Simulation summary

| formula | symmetry | case | method | ionization potential [eV] |
|---|---|---|---|---|
| Zn3Hg2S5 | - | thin film exposing the (11-20) face, ca. 8 Å thick, in the ordered crystal's own setting, outermost S sites occupied by Te | PBE0@PBE | 6.48 |
| MoSeTe | P-3m1 | sheet, 4 layers | PBE0@PBE | 4.65 |
| Zn2CdS2Se | P3m1 | (11-20) face, t_film = 3.9 Å | HSE06@PBE | 6.75 |
| diarsenic trioxide | P2_1/c | two-dimensional structure, 1 monolayer | LDA | 6.12 |
| gallium(III) arsenide | - | thin film exposing the (10-10) face, approx. thickness 10 Å, Sb instead of the outermost As | r2SCAN | 4.26 |
| Mg3Br5Cl | - | sheet | PW91 | 7.48 |
| Al3Ga2As4Sb | R3m | (11-20) face, t_film = 6.1 Å | PBE+D4 | 5.11 |
| SnSi2C3 | Imm2 | (100) face, t_film = 9.7 Å | HSE06@PBE | 5.65 |